Simulation summary

A Mg_Al center in huntite-type yttrium aluminium borate (in the growth that favours it most) was studied in r2SCAN with HSE06 band edges (remark: further charges may be stable), where its E_form (EF at midgap) equals -0.31 eV.

Within DFT-HSE06, the (100) surface of BaY4Si5O17 in P21/m (terminated by 2 O over Y2O7, from the bulk band edges) is found to have a VBM depth below vacuum of 7.63 eV.

A statistically disordered mixed crystal of GaSe0.75Te0.25 in P63/mmc was studied in DFT-HSE06, where its energy separation between the VBM and the lowest conduction band at the K point equals 2.00 eV.

Within DFT-HSE06, B_Si-Al_Si in 4H-carborundum (remark: shallow levels aren't counted) is found to have a highest stable charge state q_max of 0 e and a minimum stable charge of -2 e.

A Cl_O center in C18H15CrNO3 in P-1 (site 2i at 0.41 0.1 0.03) was studied in r2SCAN+rVV10 with HSE06 band edges, where its charge-state transition level (+/0) referenced to the VBM equals 1.51 eV, its charge-state transition level (+/0) under the CBM equals 2.47 eV, its charge-state transition level (0/−) referenced to the VBM equals 3.41 eV and its charge-state transition level (0/−) under the CBM equals 0.57 eV.

The (110) surface of C15 NbBe2 (terminated by NbBe over Be) was studied in DFT-r2SCAN, where its workfunction equals 4.16 eV.

The (110) surface of kesterite-type copper zinc tin sulphide (terminated by S over CuZn) was studied in DFT-r2SCAN, where its workfunction equals 5.66 eV. Experimentally, Cu2ZnSnS4 (I-4) has a work function of 4.68 eV (single crystal, slight residual surface contamination, XPS).

Within DFT-r2SCAN, the (10-11) surface of ScCrN2 in R-3m (terminated by half a plane of N over half a plane of Cr, half a plane of N and Sc, from the bulk band edges) is found to have a VBM depth below vacuum of 4.65 eV.

The (110) surface of SrCu2O3 in Cmmm (terminated by half a plane of Sr over O, from the bulk band edges) was studied in DFT-r2SCAN, where its CBM depth below vacuum equals 2.30 eV.

The (013) surface of Ba2ZnS3 in Pnma (terminated by Zn over Ba, from the bulk band edges) was studied in DFT-HSE06, where its CBM depth below vacuum equals 1.91 eV.

Within DFT-HSE06, the (110) surface of Zn3BeTe4 in P-43m (terminated by ZnBeTe2 over Te, from the bulk band edges) is found to have a CBM depth below vacuum of 2.91 eV.

The (101) surface of ramsdellite-type titanium(IV) oxide (terminated by O over TiO, from the bulk band edges) was studied in DFT-r2SCAN, where its CBM depth below vacuum equals 5.02 eV. Measurements on TiO2 (phase not stated) find an electron affinity of 3.9 eV.

The (241) surface of Ca3MgTe4 in Cmmm (terminated by CaMgTe2 (out of Ca3MgTe4) over Ca3MgTe4, from the bulk band edges) was studied in r2SCAN+rVV10, where its VBM depth below vacuum equals 5.00 eV.

The (101) surface of C7H6AgF3N4O3S in P21 (terminated by H over F (out of CNHF), CNH (out of CNHF) and 2 C) was studied in r2SCAN+rVV10, where its surface energy equals 0.30 J/m².

Within DFT-r2SCAN, the (110) surface of Sr4CaO5 in I4/m (terminated by SrO over SrO and CaO) is found to have a height of occupied surface states above the valence-band maximum (VBM) of 0.22 eV, an energy separation of unfilled surface states below the conduction-band bottom of 0.93 eV and an isotropic part of the surface stress tensor (positive for tension) of 1.0 N/m.

Cd on In's site in zinc-blende InP in F-43m was studied in DFT-HSE06, where its M_tot (q = -1) equals 0 Bohr magnetons.

Within DFT-HSE06, Hf_Al-Ge_Al in sapphire (aluminum(III) oxide) is found to have a charge-state transition level (2+/0) referenced to the VBM of 4.70 eV, a charge-state transition level (2+/0) under the CBM of 3.40 eV, a charge-state transition level (0/−) referenced to the VBM of 6.76 eV, a charge-state transition level (0/−) under the CBM of 1.35 eV, a charge-state transition level (−/2−) referenced to the VBM of 6.92 eV and a charge-state transition level (−/2−) under the CBM of 1.19 eV.

Within r2SCAN+rVV10, the (100) surface of TaWTe4 in Cm (terminated by Te over Te and W) is found to have a workfunction of 5.01 eV.

A Te_Zn center in ZnTe (zinc telluride) was studied in r2SCAN+rVV10 with HSE06 band edges, where its emission FWHM at room temperature for hole capture in charge state -1 equals 0.39 eV.

Within r2SCAN with HSE06 band edges, a V_O center in BaCaGa4O8 in Imm2 (site 4d at 0 0.33 0.08) (remark: further charges may be stable) is found to have a PL FWHM (300 K, electron capture, initial charge +1) of 0.71 eV.

An Ir_Mo center in 2H-moly disulfide in P63/mmc was studied in r2SCAN+rVV10 with HSE06 band edges, where its ZPL for capture of a valence-band hole (initial charge state -1) equals 0.83 eV, its Franck–Condon shift for hole capture at charge -1 equals 0.18 eV, its ⟨ħω⟩ (h⁺ capture, initial q = -1) equals 20 meV, its classical hole capture barrier from the configuration coordinate diagram (initial charge -1) equals 0.57 eV, its PL band maximum ħω_max for radiative capture of a VBM hole in charge state -1 equals 0.65 eV and its emission FWHM at room temperature for hole capture in charge state -1 equals 0.24 eV.

Ge at infinite dilution in B1 titanium(IV) carbide was studied in DFT-r2SCAN (remark: it replaces C), where its solution enthalpy at the solid solubility limit equals 3.46 eV, its volume change ΔV equals 12.5 Å³ per solute atom and its binding energy Eb of the most strongly bound adjacent solute–vacancy pair equals 0.09 eV.

Within r2SCAN+rVV10, the (001) surface of AgCu2TaSe4 in P-42m (terminated by half a plane of Ag over 2 Se) is found to have a Δz of surface Ag (positive away from the slab center) of -0.20 Å.

double perovskite NiMnIn2O6 was studied in r2SCAN+U, where its formation enthalpy equals -1.75 eV atom⁻¹.